Relaxed structures from a DFT study of Y on Mg's site in MgZnSe2 (P-4m2)

They can include metastable forms and reference structures, such as a clean host or a free molecule. Learned potentials proposed many of the starting structures, and made any amorphous part.

A periodic cell (Mg11Se24YZn12, charge +1), relaxed in r2SCAN+rVV10 with forces of up to 0.27 eV/Å left:
48
Lattice="-4.0806 -8.1612 -5.8158 4.0806 -8.1612 5.8158 -8.1612 4.0806 5.8158" pbc="T T T"
Zn -6.186 -6.102 -2.848
Se -2.04 -12.265 -1.512
Se -6.117 -8.163 -1.53
Se -2.038 -8.161 -1.531
Se -6.102 -4.057 -1.522
Se -2.033 -4.059 -1.507
Mg -8.155 -8.161 -0.005
Mg -4.076 -8.148 -0.007
Y -12.23 -4.084 0.012
Mg -8.093 -4.073 0.028
Mg -4.075 -4.087 0.011
Se -4.063 -10.192 1.497
Se -0.021 -10.183 1.516
Se -8.154 -6.125 1.521
Se -4.084 -6.122 1.521
Se -0.025 -6.139 1.519
Se -8.158 -2.028 1.527
Se -4.083 -2.041 1.522
Se 0.003 -14.133 1.639
Se 0.003 -2.194 1.645
Zn -6.097 -10.133 2.838
Zn -2.05 -10.193 2.903
Zn -6.111 -6.117 2.903
Zn -2.059 -6.121 2.903
Zn -6.117 -2.049 2.907
Zn -10.126 -6.141 2.965
Zn -2.113 -2.07 2.971
Zn -10.131 -2.02 2.968
Se -5.971 -12.245 4.174
Se 1.909 -8.162 4.179
Se -6.124 -8.158 4.281
Se -2.07 -8.16 4.272
Se -6.125 -4.082 4.279
Se -2.056 -4.105 4.307
Se -6.11 -0.005 4.282
Mg -4.089 -8.16 5.806
Mg -0.072 -8.174 5.813
Mg -8.156 -8.099 5.792
Mg -8.156 -4.079 5.802
Mg -4.099 -4.086 5.81
Mg -0.012 -4.075 5.809
Mg -8.146 -0.063 5.794
Se -4.084 -6.124 7.335
Se 0.02 -6.129 7.313
Se -4.079 -2.042 7.331
Zn -6.137 -1.98 8.65
Zn -6.141 -6.183 8.656
Zn -2.023 -6.191 8.654

A periodic cell (Mg11Se24YZn12, charge -1), relaxed in r2SCAN+rVV10 with forces of up to 0.28 eV/Å left:
48
Lattice="-4.0806 -8.1612 -5.8158 4.0806 -8.1612 5.8158 -8.1612 4.0806 5.8158" pbc="T T T"
Zn -6.246 -7.256 -3.732
Se -6.156 -4.149 -1.592
Se -2.002 -12.285 -1.454
Se -2.003 -8.121 -1.502
Se -2.045 -4.006 -1.455
Se -6.127 -8.152 -1.388
Mg -4.095 -12.179 0.034
Mg -8.184 -8.091 0.033
Mg -4.05 -8.094 0.026
Mg -8.1 -4.014 -0.048
Mg -4.204 -4.033 -0.048
Y -0.262 -0.023 0.203
Se -0.102 -10.201 1.495
Se -4.042 -10.127 1.538
Se -0.032 -6.126 1.521
Se -8.131 -6.043 1.547
Se -4.036 -6.049 1.534
Se -8.091 -1.999 1.538
Se -4.106 -2.033 1.531
Se 0.168 -14.077 1.687
Se 0.11 -2.275 1.724
Zn 1.944 -10.286 2.783
Zn -6.085 -10.116 2.873
Zn -6.067 -6.051 2.894
Zn -6.085 -2.004 2.923
Zn -2.072 -1.923 2.921
Zn -2.062 -10.237 3.046
Zn -10.06 -6.132 3.035
Zn -2.037 -6.098 2.975
Zn -10.052 -1.95 2.969
Se 1.88 -8.185 4.039
Se -6.151 -12.127 4.311
Se -6.066 -8.088 4.272
Se -1.961 -8.134 4.332
Se -6.101 -4.036 4.322
Se -2.032 -4.029 4.29
Se -6.131 0.056 4.303
Mg -8.08 -8.15 5.823
Mg -4.018 -8.136 5.806
Mg -8.139 -4.084 5.839
Mg -4.046 -4.042 5.825
Mg -8.152 -0.048 5.813
Mg 0.124 -8.055 5.923
Se -4.15 -6.101 7.321
Se -4.079 -1.99 7.343
Se -0.209 -5.987 7.386
Zn -6.14 -1.976 8.658
Zn -2.165 -6.024 8.762

A periodic cell (Mg11Se24YZn12, charge -3), relaxed in r2SCAN+rVV10 with forces of up to 0.22 eV/Å left:
48
Lattice="-4.0806 -8.1612 -5.8158 4.0806 -8.1612 5.8158 -8.1612 4.0806 5.8158" pbc="T T T"
Zn -6.257 -6.093 -2.702
Se -2.092 -12.104 -1.613
Se -1.984 -4.198 -1.601
Se -6.088 -8.211 -1.448
Se -6.165 -4.027 -1.398
Se -1.987 -8.151 -1.343
Mg -3.982 -4.09 -0.092
Mg -3.947 -12.19 0.049
Mg -0.043 -4.138 -0.031
Mg -4.022 -8.262 0.111
Mg -8.121 -8.165 0.074
Mg -8.277 -4.066 0.121
Se 0.036 -10.299 1.471
Se -3.993 -6.086 1.491
Se -0.123 -2.15 1.538
Se -4.024 -2.087 1.543
Se -7.978 -1.94 1.504
Se -4.117 -10.239 1.621
Se -7.99 -6.147 1.551
Se 0.049 -6.134 1.552
Se -0.148 -13.977 1.836
Zn -10.185 -5.161 2.174
Zn -10.173 -2.73 2.344
Zn -2.034 -10.268 2.806
Zn 2.023 -10.35 2.908
Zn -1.981 -6.123 2.897
Zn -5.966 -6.004 2.929
Zn -6.029 -2.001 2.947
Zn 2.076 -6.041 3.045
Zn -2.052 -2.11 3.008
Zn -7.273 -10.128 3.815
Se -5.876 -12.387 4.055
Se 2.003 -8.252 4.203
Se -1.952 -8.187 4.244
Se -5.998 -7.955 4.297
Se -6.06 -4.008 4.328
Se -2.001 -4.143 4.379
Se -6.068 -0.011 4.352
Mg -8.187 -8.313 5.638
Mg -3.994 -8.126 5.749
Mg 0.055 -8.235 5.791
Y -7.929 -11.984 5.867
Mg -8.097 -4.118 5.882
Mg -4.04 -4.103 5.881
Se -4.048 -6.16 7.35
Se 0.064 -6.2 7.294
Se -4.144 -2.053 7.304
Zn -1.978 -6.263 8.652

A periodic cell (Mg11Se24YZn12, charge -2, atomic moments summing to 0.5 μB), relaxed in r2SCAN+rVV10 with forces of up to 0.21 eV/Å left:
48
Lattice="-4.0806 -8.1612 -5.8158 4.0806 -8.1612 5.8158 -8.1612 4.0806 5.8158" pbc="T T T"
Zn -6.219 -7.246 -3.764
Zn -1.888 -10.216 -2.667
Se -6.161 -4.126 -1.582
Se -2 -8.09 -1.462
Se -2.006 -12.343 -1.429
Se -6.131 -8.126 -1.398
Se -2.042 -3.982 -1.433
Mg -4.102 -12.179 0.027
Mg -8.182 -8.087 0.034
Mg -4.056 -8.088 0.024
Mg -0.004 -4.061 0.04
Mg -8.103 -4.024 -0.022
Mg -4.2 -4.029 -0.045
Mg 0.009 -8.157 0.054
Y -0.349 -0.037 0.073
Se -0.108 -10.237 1.472
Se -4.058 -10.124 1.544
Se -0.025 -6.097 1.523
Se -4.051 -6.046 1.547
Se -8.101 -1.998 1.545
Se -4.13 -2.033 1.539
Se -8.141 -6.053 1.564
Se 0.203 -14.173 1.683
Se 0.163 -2.195 1.729
Zn 1.941 -10.322 2.776
Zn -6.102 -10.122 2.889
Zn -6.084 -6.059 2.911
Zn -6.104 -2.006 2.942
Zn -2.039 -1.863 2.852
Zn -2.056 -10.22 3.035
Zn -2.031 -6.077 2.97
Zn -10.055 -1.946 3.032
Se 1.789 -8.233 3.979
Se -6.145 -12.135 4.319
Se -6.092 -8.097 4.295
Se -1.97 -8.12 4.332
Se -6.115 -4.04 4.342
Se -2.028 -3.99 4.263
Se -6.147 0.055 4.324
Mg -4.027 -8.149 5.8
Mg -4.036 -4.042 5.808
Mg -8.109 -8.232 5.856
Mg 0.126 -8.051 5.934
Se -4.147 -6.105 7.301
Se -4.076 -1.995 7.331
Se -0.222 -5.98 7.39
Zn -6.127 -2.005 8.698
Zn -2.175 -6.032 8.774

A periodic cell (Mg11Se24YZn12, atomic moments summing to 0.5 μB), relaxed in r2SCAN+rVV10 with forces of up to 0.11 eV/Å left:
48
Lattice="-4.0806 -8.1612 -5.8158 4.0806 -8.1612 5.8158 -8.1612 4.0806 5.8158" pbc="T T T"
Zn -6.172 -6.164 -3.002
Se -2.009 -12.304 -1.48
Se -6.088 -8.152 -1.531
Se -2.005 -8.157 -1.516
Se -6.185 -4.109 -1.539
Se -2.017 -4.02 -1.468
Mg -4.097 -12.214 0.002
Mg -4.06 -8.15 0.001
Mg -8.14 -8.139 -0.035
Mg -8.233 -4.068 -0.024
Mg -4.131 -4.071 -0.027
Y -0.342 0.03 0.319
Se -4.08 -10.18 1.531
Se -0.065 -10.191 1.5
Se -8.134 -6.109 1.513
Se -4.05 -6.104 1.507
Se -0.019 -6.119 1.499
Se -8.123 -2.034 1.516
Se -4.071 -2.037 1.505
Se 0.123 -14.032 1.706
Se 0.092 -2.246 1.7
Zn -6.133 -10.187 2.885
Zn -2.062 -10.196 2.949
Zn -6.081 -6.095 2.878
Zn -2.034 -6.135 2.921
Zn -6.085 -2.036 2.885
Zn -2.071 -2.034 2.917
Zn -10.06 -6.16 3.009
Zn -10.043 -1.986 3.002
Se 1.934 -8.178 4.076
Se -6.269 -12.18 4.341
Se -1.98 -8.157 4.327
Se -6.088 -8.139 4.254
Se -6.109 -4.071 4.278
Se -2.052 -4.085 4.29
Se -6.101 0.024 4.257
Mg -4.051 -8.165 5.788
Mg -8.101 -8.109 5.786
Mg -8.128 -4.077 5.819
Mg -4.081 -4.085 5.812
Mg -8.109 -0.031 5.791
Mg 0.12 -8.096 5.873
Se -4.113 -6.135 7.312
Se -4.074 -2.017 7.299
Se -0.105 -6.05 7.368
Zn -6.167 -6.189 8.622
Zn -6.121 -2.001 8.636
Zn -2.122 -6.047 8.742

A periodic cell (Mg11Se24YZn12, charge -1), relaxed in r2SCAN+rVV10 with forces of up to 0.24 eV/Å left:
48
Lattice="-4.0806 -8.1612 -5.8158 4.0806 -8.1612 5.8158 -8.1612 4.0806 5.8158" pbc="T T T"
Zn -6.247 -6.066 -2.78
Se -2.039 -12.136 -1.598
Se -2.073 -4.227 -1.593
Se -6.116 -8.173 -1.5
Se -6.196 -4.05 -1.414
Se -1.993 -8.154 -1.329
Mg -0.079 -12.122 -0.073
Mg -0.102 -4.183 -0.062
Mg -3.977 -12.247 -0.029
Mg -8.146 -8.171 0.045
Mg -4.067 -8.134 0.036
Mg -4.037 -4.095 -0.029
Mg 0.048 -8.156 0.09
Y -12.058 -4.051 0.184
Mg -8.27 -4.075 0.153
Se -4.04 -10.2 1.517
Se -8.009 -1.969 1.547
Se -0.155 -14.006 1.641
Se 0.01 -10.193 1.582
Se -7.993 -6.178 1.561
Se -4.03 -6.1 1.573
Se 0.059 -6.123 1.583
Se -0.108 -2.277 1.627
Se -4.073 -2.066 1.556
Zn -10.161 -5.213 2.237
Zn -10.197 -2.761 2.348
Zn -6.077 -10.137 2.84
Zn -2.033 -10.232 2.944
Zn -1.981 -6.112 2.923
Zn 2.019 -10.335 2.999
Zn -6.021 -6.12 2.987
Zn 2.065 -6.038 3.026
Zn -2.11 -2.101 3.003
Zn -6.059 -2.026 2.986
Se -5.975 -12.255 4.098
Se -6.092 -8.187 4.341
Se -2.002 -8.16 4.295
Se 2.024 -8.194 4.263
Se -6.087 -4.074 4.354
Se -2.037 -4.12 4.383
Se -6.113 0.025 4.354
Mg -4.03 -8.152 5.821
Mg 0.021 -8.198 5.832
Mg -4.066 -4.093 5.89
Se -0.005 -6.142 7.324
Se -4.119 -6.144 7.367
Se -4.076 -2.044 7.375
Zn -2.051 -6.205 8.649

A periodic cell (Mg11Se24YZn12, charge -1), relaxed in r2SCAN+rVV10:
48
Lattice="-4.0806 -8.1612 -5.8158 4.0806 -8.1612 5.8158 -8.1612 4.0806 5.8158" pbc="T T T"
Zn -2.033 -6.085 -2.851
Zn -6.224 -6.068 -2.792
Se -2.008 -12.157 -1.595
Se -6.144 -8.175 -1.517
Se -2.08 -4.041 -1.477
Se -1.996 -8.078 -1.44
Se -6.226 -4.044 -1.417
Mg -3.965 -12.256 -0.057
Mg -8.15 -8.126 0.049
Mg -4.068 -8.127 -0.028
Mg -4.135 -4.075 0.044
Mg -8.358 -4.129 0.134
Mg -0.056 -4.118 0.055
Y -11.991 -4.083 0.171
Se -4.009 -10.182 1.459
Se 0.007 -10.218 1.535
Se -7.895 -6.185 1.591
Se 0.082 -6.155 1.56
Se -3.968 -6.118 1.553
Se -8.131 -2.014 1.598
Se -4.162 -2.035 1.576
Se -0.079 -14.067 1.672
Se -0.163 -2.218 1.681
Zn -10.071 -4.96 2.061
Zn -6.07 -10.107 2.769
Zn -2.028 -10.237 2.926
Zn 2.032 -10.222 2.911
Zn -1.942 -6.124 2.923
Zn -5.951 -6.148 2.982
Zn 2.09 -6.039 3.004
Zn -2.17 -2.115 2.979
Zn -6.145 -2.002 3.001
Se -5.999 -12.214 4.019
Se -6.06 -8.214 4.338
Se -1.994 -8.183 4.294
Se 2.072 -8.181 4.27
Se -6.08 -4.08 4.34
Se -2.042 -4.139 4.38
Se -6.142 0.06 4.367
Mg -8.211 -8.117 5.739
Mg -4.016 -8.213 5.831
Mg 0.047 -8.206 5.81
Mg -8.129 -4.094 5.849
Mg -4.069 -4.1 5.878
Se -4.1 -6.171 7.339
Se 0.023 -6.153 7.301
Se -4.08 -2.034 7.331
Zn -2.026 -6.186 8.638

A periodic cell (Mg11Se24YZn12, charge -1), relaxed in r2SCAN+rVV10 with forces of up to 0.24 eV/Å left:
48
Lattice="-4.0806 -8.1612 -5.8158 4.0806 -8.1612 5.8158 -8.1612 4.0806 5.8158" pbc="T T T"
Zn -6.259 -6.067 -2.771
Se -2.039 -12.15 -1.599
Se -2.07 -4.25 -1.601
Se -6.12 -8.177 -1.5
Se -6.199 -4.047 -1.411
Se -1.991 -8.165 -1.325
Mg -0.079 -12.121 -0.082
Mg -0.1 -4.178 -0.055
Mg -3.975 -12.253 -0.03
Mg -8.15 -8.17 0.047
Mg -4.07 -8.14 0.036
Mg -4.039 -4.102 -0.031
Mg 0.053 -8.159 0.091
Mg -8.277 -4.077 0.153
Y -12.053 -4.043 0.193
Se -4.041 -10.206 1.516
Se -4.074 -2.071 1.549
Se -8.012 -1.971 1.547
Se -0.168 -13.995 1.647
Se 0.012 -10.2 1.581
Se -7.996 -6.178 1.564
Se -4.025 -6.104 1.571
Se 0.063 -6.124 1.581
Se -0.103 -2.273 1.632
Zn -10.149 -5.141 2.202
Zn -10.207 -2.671 2.426
Zn -6.079 -10.138 2.839
Zn -2.033 -10.234 2.942
Zn -1.976 -6.116 2.922
Zn 2.023 -10.35 2.991
Zn -6.02 -6.12 2.978
Zn 2.066 -6.053 3.029
Zn -2.11 -2.106 2.995
Zn -6.058 -2.026 2.981
Se -5.98 -12.254 4.097
Se -6.09 -8.187 4.338
Se -2.001 -8.164 4.294
Se 2.035 -8.213 4.266
Se -6.086 -4.076 4.349
Se -2.034 -4.123 4.38
Se -6.115 0.022 4.353
Mg -4.029 -8.155 5.818
Mg 0.026 -8.201 5.828
Mg -4.065 -4.093 5.885
Se -0.009 -6.148 7.325
Se -4.118 -6.147 7.362
Se -4.078 -2.047 7.373
Zn -2.054 -6.206 8.652

A periodic cell (Mg23Se48YZn24, charge +1), relaxed in r2SCAN+rVV10:
96
Lattice="0 8.1612 11.6317 8.1612 -12.2419 0 8.1612 12.2419 0" pbc="T T T"
Mg 4.089 -4.087 0.003
Mg 8.162 -4.062 0.001
Mg 12.236 -4.087 0.001
Mg 4.15 0 0.018
Mg 8.161 -0.002 0.002
Mg 12.17 -0.003 0.011
Y 8.162 12.241 0.015
Se 8.164 -6.09 1.539
Se 4.088 -2.044 1.527
Se 8.163 -2.033 1.529
Se 12.239 -2.044 1.526
Se 4.09 2.045 1.525
Se 8.164 2.031 1.523
Se 12.238 2.042 1.519
Se 4.083 6.119 1.525
Se 8.163 6.083 1.534
Se 12.243 6.118 1.525
Se 8.165 -10.063 1.621
Se 8.161 10.066 1.624
Zn 6.117 -6.115 2.904
Zn 10.209 -6.113 2.906
Zn 6.131 -2.041 2.915
Zn 10.196 -2.04 2.913
Zn 6.134 2.036 2.91
Zn 10.195 2.036 2.905
Zn 6.119 6.107 2.906
Zn 10.207 6.106 2.906
Zn 2.112 2.068 2.968
Zn 14.216 2.068 2.963
Zn 6.054 10.175 2.975
Zn 10.269 10.178 2.972
Se 6.121 -4.08 4.289
Se 10.204 -4.078 4.29
Se 2.04 0.003 4.296
Se 6.12 -0.001 4.288
Se 10.205 0 4.286
Se 14.286 0.004 4.293
Se 2.056 4.104 4.314
Se 6.128 4.071 4.286
Se 10.196 4.07 4.284
Se 14.271 4.103 4.313
Se 6.114 8.133 4.314
Se 10.209 8.136 4.31
Mg 8.161 -4.079 5.802
Mg 4.086 0.015 5.812
Mg 8.163 0.012 5.803
Mg 12.239 0.016 5.81
Mg 4.105 4.071 5.819
Mg 8.162 4.072 5.814
Mg 12.219 4.069 5.816
Mg 4.069 8.154 5.823
Mg 8.162 8.153 5.828
Mg 12.254 8.154 5.819
Mg 8.161 12.248 5.827
Mg 8.162 16.316 5.816
Se 8.162 -6.12 7.333
Se 8.163 -2.035 7.325
Se 4.083 2.039 7.347
Se 8.163 2.036 7.343
Se 12.244 2.04 7.346
Se 4.103 6.109 7.334
Se 8.163 6.108 7.339
Se 12.222 6.108 7.328
Se 4.1 10.213 7.319
Se 8.162 10.202 7.333
Se 12.226 10.211 7.318
Se 8.162 14.286 7.345
Zn 6.106 -1.974 8.661
Zn 10.219 -1.971 8.662
Zn 6.125 2.047 8.719
Zn 10.201 2.048 8.717
Zn 2.06 6.053 8.669
Zn 6.134 6.11 8.729
Zn 10.193 6.11 8.726
Zn 14.263 6.053 8.666
Zn 6.128 10.205 8.717
Zn 10.197 10.206 8.715
Zn 6.121 14.273 8.72
Zn 10.204 14.273 8.719
Se 2.161 8.164 10.016
Se 14.165 8.162 10.015
Se 6.119 0.004 10.105
Se 10.209 0.007 10.106
Se 2.047 4.072 10.109
Se 6.124 4.077 10.111
Se 10.201 4.077 10.11
Se 14.281 4.073 10.109
Se 6.143 8.161 10.091
Se 10.177 8.161 10.088
Se 6.123 12.237 10.102
Se 10.202 12.238 10.102
Mg 8.164 0.079 11.612
Mg 4.09 12.246 11.63
Mg 8.162 12.22 11.624
Mg 12.235 12.246 11.627
Mg 8.164 16.244 11.616

A periodic cell (Mg23Se48YZn24, charge -1), relaxed in r2SCAN+rVV10:
96
Lattice="0 8.1612 11.6317 8.1612 -12.2419 0 8.1612 12.2419 0" pbc="T T T"
Mg 8.183 -8.097 0.004
Mg 4.055 -4.076 0.011
Mg 8.142 -4.064 0.011
Mg 12.21 4.103 0.019
Mg 12.386 0.033 0.104
Y 16.067 -0.018 0.156
Se 8.132 -6.077 1.542
Se 12.154 -2.109 1.527
Se 4.082 -2.026 1.524
Se 8.131 -2.028 1.53
Se 4.115 2.039 1.51
Se 8.091 2.017 1.518
Se 12.038 2.128 1.538
Se 4.069 6.097 1.523
Se 8.14 6.05 1.535
Se 12.238 6.15 1.538
Se 8.277 -10.01 1.616
Se 8.219 9.953 1.638
Zn 14.146 0.833 2.047
Zn 10.18 -6.132 2.898
Zn 10.155 -2.06 2.929
Zn 6.113 -2.036 2.921
Zn 6.106 2.039 2.926
Zn 2.124 2.1 2.93
Zn 10.093 2.062 2.93
Zn 6.099 6.11 2.928
Zn 10.197 6.094 2.902
Zn 6.062 10.263 2.878
Zn 6.102 -6.187 2.999
Zn 10.279 10.16 2.99
Se 14.256 3.999 4.2
Se 6.104 -4.064 4.296
Se 10.176 -4.097 4.308
Se 2.031 0.013 4.277
Se 6.103 0.003 4.305
Se 10.172 -0.003 4.294
Se 2.056 4.111 4.333
Se 6.103 4.071 4.314
Se 10.141 4.087 4.324
Se 6.097 8.149 4.277
Se 10.207 8.117 4.334
Se 6.095 12.187 4.396
Mg 12.283 4.062 5.708
Mg 16.223 4.073 5.714
Mg 8.133 -4.091 5.82
Mg 4.054 0.021 5.806
Mg 8.15 0.013 5.814
Mg 12.202 0.003 5.832
Mg 12.251 8.137 5.841
Mg 4.071 8.157 5.805
Mg 8.126 8.162 5.808
Mg 8.161 12.242 5.825
Mg 4.077 4.096 5.851
Mg 8.129 4.102 5.854
Se 8.162 -6.162 7.3
Se 8.164 -2.03 7.326
Se 12.226 2.066 7.323
Se 12.172 6.058 7.293
Se 4.067 10.189 7.343
Se 12.195 10.219 7.308
Se 8.149 14.306 7.316
Se 4.078 2.041 7.354
Se 8.135 2.043 7.353
Se 4.072 6.136 7.363
Se 8.137 6.143 7.369
Se 8.176 10.191 7.35
Zn 6.089 -1.985 8.636
Zn 14.239 6.019 8.581
Zn 10.199 -2.023 8.713
Zn 10.201 2.061 8.698
Zn 2.01 6.116 8.702
Zn 6.104 6.134 8.746
Zn 10.187 6.147 8.747
Zn 6.121 10.204 8.703
Zn 6.109 14.277 8.692
Zn 10.175 14.285 8.697
Zn 6.109 2.029 8.752
Zn 10.2 10.163 8.762
Se 14.145 8.119 9.84
Se 6.113 -0.02 10.125
Se 10.205 0.022 10.082
Se 2.027 4.079 10.094
Se 6.099 4.082 10.118
Se 10.17 4.082 10.099
Se 14.258 4.071 10.097
Se 2.031 8.162 10.087
Se 6.131 8.176 10.114
Se 6.116 12.243 10.087
Se 10.19 12.253 10.082
Se 10.272 8.146 10.156
Mg 12.203 4.049 11.623
Mg 4.077 8.169 11.619
Mg 8.192 8.156 11.62
Mg 4.077 12.236 11.617
Mg 8.159 12.198 11.617
Mg 8.148 16.2 11.602

A periodic cell (Mg23Se48YZn24, atomic moments summing to 0.5 μB), relaxed in r2SCAN+rVV10:
96
Lattice="0 8.1612 11.6317 8.1612 -12.2419 0 8.1612 12.2419 0" pbc="T T T"
Mg 4.065 -4.072 0.005
Mg 8.151 -4.051 0.006
Mg 4.082 4.087 -0.001
Mg 12.383 0.031 0.078
Y 15.986 0.017 0.282
Se 8.146 -6.069 1.544
Se 12.208 -2.069 1.529
Se 4.082 -2.024 1.521
Se 8.143 -2.017 1.525
Se 4.101 2.046 1.525
Se 8.126 2.03 1.523
Se 12.145 2.111 1.531
Se 4.073 6.119 1.527
Se 8.135 6.071 1.542
Se 12.223 6.137 1.527
Se 8.249 -9.956 1.668
Se 8.204 9.972 1.674
Zn 14.216 1.981 2.82
Zn 6.093 -6.136 2.924
Zn 10.195 -6.105 2.904
Zn 6.12 -2.036 2.908
Zn 10.18 -2.047 2.902
Zn 6.124 2.042 2.925
Zn 10.139 2.065 2.922
Zn 6.098 6.117 2.931
Zn 10.185 6.107 2.909
Zn 6.054 10.196 2.927
Zn 2.161 2.097 2.994
Zn 10.299 10.156 2.993
Se 6.099 -4.078 4.291
Se 10.187 -4.076 4.296
Se 2.038 0.007 4.292
Se 6.121 0 4.296
Se 10.215 0.006 4.274
Se 14.295 -0.004 4.296
Se 14.245 4.048 4.263
Se 2.073 4.133 4.341
Se 6.103 4.079 4.313
Se 10.148 4.088 4.309
Se 6.089 8.148 4.318
Se 10.209 8.121 4.339
Mg 8.14 -4.083 5.805
Mg 4.08 0.025 5.815
Mg 8.179 0.022 5.793
Mg 12.242 -0.003 5.816
Mg 12.211 4.053 5.785
Mg 16.29 4.064 5.773
Mg 4.05 8.16 5.832
Mg 8.139 8.159 5.832
Mg 8.161 12.235 5.836
Mg 4.091 4.12 5.872
Mg 8.131 4.103 5.852
Mg 12.251 8.14 5.85
Se 8.16 -6.144 7.304
Se 8.171 -2.022 7.304
Se 8.155 2.04 7.347
Se 12.24 2.035 7.339
Se 12.184 6.072 7.318
Se 4.07 10.204 7.35
Se 12.2 10.224 7.311
Se 8.155 14.292 7.333
Se 4.088 2.052 7.351
Se 4.055 6.15 7.39
Se 8.136 6.138 7.379
Se 8.157 10.195 7.357
Zn 6.106 -1.989 8.623
Zn 14.252 6.042 8.617
Zn 10.188 -2.036 8.714
Zn 6.124 2.04 8.738
Zn 10.202 2.051 8.714
Zn 1.994 6.148 8.739
Zn 6.112 10.195 8.728
Zn 6.118 14.275 8.718
Zn 10.195 14.296 8.705
Zn 6.096 6.135 8.752
Zn 10.183 6.147 8.759
Zn 10.194 10.178 8.752
Se 14.163 8.143 9.869
Se 6.116 -0.015 10.105
Se 10.208 0.007 10.095
Se 2.03 4.092 10.101
Se 6.108 4.081 10.119
Se 10.185 4.079 10.107
Se 14.271 4.078 10.102
Se 1.913 8.183 10.142
Se 6.085 8.171 10.132
Se 6.117 12.24 10.101
Se 10.188 12.256 10.084
Se 10.254 8.166 10.166
Mg 8.17 0.102 11.599
Mg 12.222 4.073 11.627
Mg 4.014 8.176 11.618
Mg 8.161 8.167 11.618
Mg 8.16 12.217 11.625
Mg 12.217 12.275 11.614
Mg 8.154 16.225 11.607

A periodic cell (Mg11Se24YZn12, charge -1), relaxed in r2SCAN+rVV10 with forces of up to 0.22 eV/Å left:
48
Lattice="-4.0806 -8.1612 -5.8158 4.0806 -8.1612 5.8158 -8.1612 4.0806 5.8158" pbc="T T T"
Zn -6.29 -5.988 -2.846
Se -2.088 -4.141 -1.616
Se -2.006 -12.229 -1.542
Se -1.983 -8.17 -1.47
Se -6.116 -8.111 -1.548
Se -6.261 -4.005 -1.428
Mg -0.104 -4.109 -0.127
Mg -4.067 -4.033 -0.089
Mg -4.041 -12.216 -0.017
Mg 0.002 -12.159 0.012
Mg -8.139 -8.088 -0.015
Mg -4.052 -8.085 -0.047
Y -12.019 -4.022 0.142
Mg -8.383 -3.968 0.108
Se -4.055 -10.141 1.462
Se -0.017 -10.14 1.542
Se -8.062 -6.106 1.538
Se -4.042 -6.061 1.499
Se 0.034 -6.082 1.484
Se -3.985 -2.016 1.502
Se -7.933 -1.899 1.545
Se 0.013 -2.241 1.636
Se -0.185 -14.031 1.67
Zn -10.106 -3.124 2.027
Zn -6.102 -10.111 2.797
Zn -2.059 -10.206 2.918
Zn -10.098 -6.071 2.92
Zn -6.043 -6.096 2.912
Zn -1.995 -6.086 2.855
Zn -5.982 -1.962 2.914
Zn 1.998 -10.265 2.968
Zn -2.038 -2.039 2.958
Se -6.018 -12.254 3.978
Se -2.017 -8.115 4.234
Se 2.034 -8.118 4.208
Se -6.105 -8.16 4.291
Se -2.021 -4.084 4.309
Se -6.071 -4.038 4.276
Se -6.106 0.072 4.309
Mg 0.016 -8.164 5.759
Mg -4.036 -8.141 5.788
Mg -8.106 -4.054 5.811
Mg -4.064 -4.055 5.812
Se -4.177 -6.1 7.284
Se -0.05 -6.13 7.265
Se -4.083 -1.985 7.284
Zn -2.114 -6.204 8.554
Zn -6.108 -1.981 8.68

A periodic cell (Mg11Se24YZn12, charge +1), relaxed in HSE06:
48
Lattice="-4.0806 -8.1612 -5.8158 4.0806 -8.1612 5.8158 -8.1612 4.0806 5.8158" pbc="T T T"
Zn -6.18 -6.104 -2.851
Se -2.041 -12.265 -1.509
Se -6.117 -8.162 -1.522
Se -2.039 -8.162 -1.528
Se -6.103 -4.06 -1.515
Se -2.031 -4.06 -1.502
Mg -8.156 -8.162 -0.005
Mg -4.074 -8.148 -0.007
Y -12.231 -4.085 0.008
Mg -8.1 -4.073 0.028
Mg -4.073 -4.085 0.011
Se -4.066 -10.194 1.49
Se -0.017 -10.187 1.509
Se -8.157 -6.125 1.514
Se -4.086 -6.121 1.514
Se -0.022 -6.136 1.513
Se -8.157 -2.028 1.518
Se -4.083 -2.039 1.516
Se 0.007 -14.158 1.616
Se 0.002 -2.17 1.621
Zn -6.099 -10.137 2.842
Zn -2.051 -10.193 2.902
Zn -6.114 -6.114 2.902
Zn -2.06 -6.122 2.904
Zn -6.117 -2.048 2.906
Zn -10.131 -6.14 2.959
Zn -2.109 -2.066 2.967
Zn -10.131 -2.021 2.964
Se -5.993 -12.241 4.197
Se 1.931 -8.163 4.202
Se -6.128 -8.158 4.285
Se -2.071 -8.161 4.281
Se -6.126 -4.081 4.286
Se -2.057 -4.103 4.311
Se -6.11 -0.004 4.29
Mg -4.094 -8.159 5.805
Mg -0.066 -8.175 5.812
Mg -8.157 -8.108 5.793
Mg -8.156 -4.079 5.801
Mg -4.1 -4.087 5.811
Mg -0.012 -4.077 5.809
Mg -8.144 -0.056 5.795
Se -4.08 -6.124 7.33
Se 0.019 -6.13 7.309
Se -4.08 -2.043 7.325
Zn -6.135 -6.179 8.66
Zn -2.021 -6.185 8.664
Zn -6.135 -1.986 8.656
